{"compound": "AlN", "system": "point defect Sb_N, charge +3, spin 3/2, about C3v symmetry, nucleus: Al with 3 N at 1.82 to 1.83 Å and 1 Sb at 2.55 Å, 2.55 Å from the atom with the most spin, mean of 3 alike", "method": "PBEsol on HSE06 geometries", "remark": "the ground state is unsure", "²⁷Al CQ [MHz]": 20.7, "∫(ρ↑ − ρ↓) dV over the atom's Voronoi cell [electrons]": 0.116}